First-principles data

Calculations on the H3PO4-assisted hydrolysis of the Si–N bond of Si(OH)2-NH in the Si(OH)2NH(SiH2NH)2 ring (a silicon nitride cluster model) in aqueous solution (extra explicit waters: 3, etchant: 1 M, mechanism: associative) with PBE0-D3(BJ)/SMD//B3LYP-D4 (remark: this method missed its lab check; in ωB97M-V/SMD it lies below a neighboring minimum, so is no barrier from that side) yield a ΔG of TS2 vs. separated reactants (H transfer, 25 °C) of 13.4 kJ mol⁻¹.
Calculations on (110) cleavage through a layer of substitutional Cu on Fe sites in Fe (space group Im-3m, #229) (4.55 Cu atoms/nm² (1 per 4 primitive surface cells), charge-neutral supercell, cleaved between atomic layers 1.97 Å apart) with r2SCAN on rescaled PBEsol geometries (remark: the same calculation in PBEsol missed its lab check) yield an E_seg per Cu atom (bulk → relaxed cleavage surface, negative values weaken cohesion) of -0.62 eV and a change in relaxed work of separation ΔW_sep/W_sep,0 relative to the pure crystal of -8.4 %.
With HSE06, we obtain for Ga on Si's site next to a vacancy of Si in diamond cubic Si (space group Fd-3m) (charge 0, spin 1/2, about Cs symmetry) a summed spin population Σρ(Ga) of 0.00 electrons and a summed spin population Σρ(Si) of 1.00 electrons.
Calculations on F migration by the interstitial mechanism in C (space group Fd-3m) (path: the lowest for long-range travel, charge +1) with r2SCAN (remark: a change of spin could lower the barrier; this method missed its lab check) yield a migration barrier at a hydrostatic volumetric strain of -1.5% of 3.337 eV, a migration barrier at a hydrostatic volumetric strain of +1.5% of 3.198 eV, an activation energy for migration in the most favorable orientation, (001) biaxial strain of -2% of 3.062 eV, an activation energy for migration in the most favorable orientation, (001) biaxial strain of +2% of 2.924 eV, a migration energy at -1% strain under uniaxial stress along [110], most favorable orientation of 3.283 eV and a migration energy at +1% strain under uniaxial stress along [110], most favorable orientation of 3.364 eV.
With one-shot HSE06 on r2SCAN+rVV10 orbitals and geometries, we obtain for an unsupported (111) nanosheet comprising 3 cationic layers of orthorhombic Pca21-ZrO2 (c-axis polarization, per 46 Å² cell: 1 extra OH⁻ on the positive side, 1 extra H⁺ on the negative side) (remark: not checked against measurements; sensitive to the arrangement of H; the k-mesh can miss a band edge) a surface ionization energy at the positive end of the polarization of 7.30 eV, a VBM depth below the vacuum level of the negative polar face of 6.95 eV, an electron affinity (positive polarization face) of 1.98 eV, an EA (negative polar face) of 1.63 eV and a calculated bandgap energy (counting any surface states) of 5.32 eV.
Calculations on an N atom (bonded to 3 Ga at 1.94 to 1.98 Å and 1 Al at 1.99 Å; 2.4 Å from the defect's centre; 0.7 Å into the GaN from the interface at the N face (000-1) of GaN) at interstitial H (charge -1; 2.2 Å into the GaN from the interface at the N face (000-1) of GaN) in a stack of Al2O3 on (0001)-oriented GaN with HSE06 ΔSCF (remark: atoms' shifts narrowly missed their lab check; one small model of the interface; the glass has partly ordered) yield a N 1s core-level shift (CLS) referenced to the same atom in the defect-free cell of -0.70 eV.
With LAK with a full core hole on r2SCAN geometries, we obtain for an O atom (neighbours Zn at 2.00 Å (which has 4 O), Ga at 2.00 Å (5 O), In at 2.12 Å (6 O), Zn at 2.22 Å (4 O)) in amorphous InGaZnO4 (cooled at 270 K/ps) (defect-free, quenched sample 4, rearranged to a lower form, 1 eV broadening, energy scale calibrated to ZnO's measured peak) (remark: such values missed their lab check; a learned potential made the glass) a leading-edge position of the O K-edge XAS at σ_abs = 0.25 Mb of 531.63 eV, an O K-edge absorption centroid position in the 528–548 eV window of 538.34 eV, an O K-edge XAS peak position (1st of 3 peaks) of 534.6 eV, an energy of the 2nd of 3 maxima in the oxygen K-edge X-ray absorption spectrum of 538.0 eV and an O K-edge XANES peak position (peak 3 of 3) of 539.5 eV.
Calculations on sulfur replacing oxygen in cubic Sc2O3 (using elemental reference phases for the atomic chemical potentials) with HSE06 (remark: an unsure finite-size correction; not checked against measurements) yield a ΔE_f(q = +6) with the Fermi energy at the VBM of -4.55 eV.
Calculations on the gas-phase reaction ZnH(iBu) → ZnH + iBu with ωB97M(2)//PBE0-D3(BJ) (remark: the same calculation in ωB97M-V missed its lab check) yield a bond dissociation energy at 298 K (as an enthalpy) of 299.3 kJ mol⁻¹.
With ωB97M-V//ωB97X-D3(BJ), we obtain for gaseous ZnCl2(AsH3) (name: (arsine)dichlorozinc) a zinc 4s content of the orbital containing the added electron in the relaxed negative ion of 57 %, a chlorine 3p content of the orbital containing the added electron in the relaxed negative ion of 20 %, a fraction of the excess-electron orbital not spanned by the occupied free-atom shells at the anion equilibrium geometry of 17 % and an rms radius of the added electron's orbital at the anion equilibrium geometry of 2.1 angstrom.
Calculations on the dissociation of adsorbed CH3C(CH3)N into adsorbed CH3C(CH2)N and H on Ni(111) with rev-vdW-DF2 (remark: this method missed its lab check) yield a barrier height from the adsorbed reactant to the transition state of 0.82 eV.
Calculations on charge-compensated Al/Ce co-doped polar orthorhombic HfO2 (Pca2_1) with Al on 6.25% and Ce on 3.12% of cation sites and vacancies on 1.56% of O sites (zero external stress, one special quasi-random Hf29Al2CeO63 cell, domain-wall-free switching with interchange of the spacer and polar layers) with r2SCAN+rVV10 (remark: not checked against measurements) yield a total energy change on polarization reversal with the dopant configuration frozen of 18.6 meV per formula unit and a half of the polarisation reversal 2P_s along the c-axis of 46.7 μC cm⁻².
With rev-vdW-DF2, we obtain for SiHF2* dissociation to SiF2* + H* on the CoSi2(110) surface exposing both Co and Si a Si-H bond length in the transition state (breaking bond) of 2.25 angstrom, a magnitude of the TS imaginary frequency with the slab atoms held fixed of 417 1/cm, a q_Bader(ads) at the TS of -0.05 e and a ZPE correction to the forward barrier of -0.06 eV.
With r2SCAN+rVV10 on rescaled rev-vdW-DF2 geometries, we obtain for Ag in place of one Ir atom 4.4 Å below the Ir(111) surface (remark: the same calculation in rev-vdW-DF2 missed its lab check on pure metals) an energy to replace one iridium atom with silver using the elemental solids as reservoirs of 1.60 eV.
Calculations on V_N near the Si3N4/GaN interface on the polar faces of GaN (depth 1.2 Å in a-Si3N4 from interface 1 with the Ga face (0001) of GaN, site with 1 Ga and 2 Si neighbours) with HISS (remark: one site in one model; a metastable level in HSE06; the glass itself may hold the carrier; the same calculation in HSE06 missed its lab check) yield a defect transition level (+2/+1) above E_V of GaN of 0.92 eV.
Calculations on the reaction SiH2Cl* → SiH2* + Cl* (decomposition of an adsorbed fragment; the group's Cl moves to a surface Si atom that is three or more bonds from its site, and its Si atom bonds to a surface Si atom that is two bonds from its site) at the two atoms of one dimer (Si-SiH2Cl and Si-Cl) on otherwise clean Si(001)-2×1, with one P atom in the nearest like top site that isn't bonded to the site (2.36 nm² cell) with RPBE//r2SCAN+rVV10 (remark: not checked against measurements) yield a reaction energy to the product, at the best site found of -0.71 eV.
With transition-state theory on RPBE, we obtain for a single Ru adatom at a B step (with a triangular microfacet) of fcc Co(111) (remark: the same calculation in r2SCAN+rVV10 missed its lab check on barriers) a k_edge per path for hopping along the step foot (T = 25 °C) of 4.5e+07 s⁻¹, a k_edge per path for hopping along the step foot (T = 100 °C) of 3.8e+08 s⁻¹, a k_edge per path for hopping along the step foot (T = 250 °C) of 4.4e+09 s⁻¹ and a k_edge per path for hopping along the step foot (T = 400 °C) of 1.7e+10 s⁻¹.
With rev-vdW-DF2, we obtain for interstitial O at the coincidence interface of B20 CoSi(001) with two sheets of graphene (a single solute atom per 0.77 nm², 4:15 in-plane cell ratio, misoriented by 15°, graphene strained 0.8%/-3%) (remark: the same calculation in r2SCAN missed its lab check; an idealized interface, with no sites tried inside the graphene; the interface was relaxed in a higher electronic state) a change in Griffith work of interfacial separation per solute atom (Rice-Wang, negative if embrittling), solute on the CoSi fracture surface of -0.27 eV.
Calculations on the elementary step CH2NH* → CH2* + NH* over the Si termination of C49-TiSi2(021) indexed with a < c < b with harmonic transition-state theory on RPBE//rev-vdW-DF2 yield a log10 of the reverse rate coefficient in s⁻¹ per surface site at 300 °C, for unit coverages of the reacting species of -1.0 and a log10 of the reaction probability per gas-surface collision at 300 °C of -2.5.
With LC-ωPBE-D3(BJ)/SMD//B3LYP-D4, we obtain for the conversion of SiF3(N(SiH3)2) and H2O2 into SiF3(OOH) and SiH3(NHSiH3) in water (1 molar in pure water, molecules treated as undissociated, explicit solvent omitted) (remark: checked against only a few measurements) a reaction Gibbs energy Δ_rG at 25 °C of 10.9 kJ mol⁻¹.
Calculations on the gas-phase dissociation NbF4(NHMe)⁺ → NbF3(NHMe) + F⁺ with ωB97M-V//ωB97X-D3(BJ) (remark: not checked against measurements; the ion is at best metastable) yield a D(0 K) of 13.51 eV.
With r2SCAN+rVV10//rev-vdW-DF2, we obtain for the reaction Rh(CH3CH(CH2)CH3)F2* → Rh(CH3CH(CH2)CH3)F* + F* on Al/Rh-terminated RhAl(110) (remark: this method puts whole depositions too far uphill) a reaction energy E_rxn, non-interacting separate adsorbates of -0.15 eV.
Calculations on the gas-phase reaction TiCl(NH2)3 → TiCl(NH2)2 + NH2 with a collision-limit estimate on ωB97M(2)//PBE0-D3(BJ) (remark: not checked against measurements) yield an upper-bound log10 k(p→∞) at 200 °C, with k in s⁻¹ of -20.3, an upper-bound log10 k(p→∞) at 300 °C, with k in s⁻¹ of -13.5 and an upper-bound log10 k(p→∞) at 400 °C, with k in s⁻¹ of -8.8.
Calculations on the reaction Mo(CO)6 → Mo(CO)5* + CO* at a full inhibitor layer of trichloro(propyl)silane (bound by Si(nPr)Cl3 → SiC3H7* + 3 Cl*; 1.3 per nm²) on clean W(110) (supercell area 1.48 nm², p_gas = 10 Pa) with transition-state theory on r2SCAN+rVV10 (remark: not checked against measurements; an unconfirmed saddle; the inhibitors move aside, over an unknown barrier; with estimated vibrations) yield an Arrhenius activation energy of the reaction from the adsorbed state at 250 °C of 0.45 eV, a log10(A / s⁻¹) for the reaction from the adsorbed state at 250 °C of 13.1, a base-10 logarithm of the unimolecular rate constant from the adsorbed state in s⁻¹ at 250 °C of 8.8, a log10 of the reverse rate constant in s⁻¹ at 250 °C of 6.9 and a log10 of the forward rate per site in s⁻¹ at 250 °C, ignoring the reverse reaction of 4.2.
With ωB97M-V//r2SCAN+rVV10, we obtain for the reaction Sc(OCH3)2* + F* + Si(CH3)3(OCH3)(g) → Sc(OCH3)3* + SiF(CH3)3(g) at a top Sc atom (originally bonded to 5 F) on ScF3(100) at its fivefold site (1.62 nm² cell) (remark: not checked against measurements; a state may be metastable) a reaction energy of the ligand uptake step of 0.23 eV.
Calculations on sodium replacing gallium in zinc-blende GaSb (space group F-43m, #216) with r2SCAN+rVV10 with HSE06 band edges (remark: a further charge may be stable) yield a q_max (stable charge states) of 0.00 e and a lowest value of q among the stable charge states of -2 e.
Calculations on sulfur replacing fluorine in rhombohedral AlF3 with DD-RSH-CAM (remark: an unsure finite-size correction; the carriers may be the host's own; a charge may not be stable; the host's gap may be too wide; this method missed its lab check) yield a (5+/4+) CTL above the VBM of 4.41 eV and a (5+/4+) CTL below the CBM of 11.10 eV.
With transition-state theory with Eckart tunneling on PW6B95-D3(BJ)//ωB97X-D3(BJ), we obtain for the gas-phase oxidative addition Pt(CH3)2 + H2O → PtH(CH3)2(OH) (remark: the same calculation in ωB97M-V missed its lab check on rates; may be far slower at low pressure) a base-10 logarithm of the limiting high-pressure rate constant k_∞ in cm³ molecule⁻¹ s⁻¹ at 100 °C of -24.5, a base-10 logarithm of the limiting high-pressure rate constant k_∞ in cm³ molecule⁻¹ s⁻¹ at 200 °C of -22.0, a base-10 logarithm of the limiting high-pressure rate constant k_∞ in cm³ molecule⁻¹ s⁻¹ at 300 °C of -20.4 and a base-10 logarithm of the limiting high-pressure rate constant k_∞ in cm³ molecule⁻¹ s⁻¹ at 400 °C of -19.2.
Calculations on MgO in the rock-salt structure ((111) film clamped to the lattice of TiN, space group Fm-3m) with PBEsol (remark: not checked against measurements; functionals give different space groups) yield a strain energy E_strain relative to the zero-stress cell of 0.1 meV per formula unit, an average biaxial stress (+ tensile, − compressive) of -0.7 GPa and a misfit strain u_m (biaxial, u_m > 0 for tension) of -0.16 %.
Calculations on a C atom (in C3H9Si; bonded to 3 H and Si; one of 3 alike) of the adsorbed product of the step O-H* + SiMe3(NMe2) → O-SiMe3* + HNMe2 on hydroxylated rutile SnO2(110), with 4.7 terminal OH and 4.7 bridging OH per nm² (adsorption density 0.78 nm⁻²) with PBEsol ΔSCF on r2SCAN+rVV10 geometries (remark: not checked against measurements; the product may have lower forms) yield a shift in carbon 1s binding energy from its value for C bonded to 3 H and one Si in N,N-dimethyltrimethylsilylamine vapour of -0.87 eV.
With scalar-relativistic r2SCAN, we obtain for an isolated pair of neutral Tc and Rh atoms (lowest electronic state found, head-on collision, by centre-of-mass energy) (remark: not checked against measurements) a distance of closest approach r_0 at E = 1000 eV of 0.687 angstrom and a distance of closest approach r_0 at E = 3000 eV of 0.4875 angstrom.
Calculations on the gas-phase silylation reaction HfCl4 + Si2H6 → Hf(SiH3)Cl3 + SiH3Cl with CCSD(T)//ωB97X-D3(BJ) (remark: not checked against measurements) yield a ΔH_r(T = 298 K) of 113.3 kJ mol⁻¹.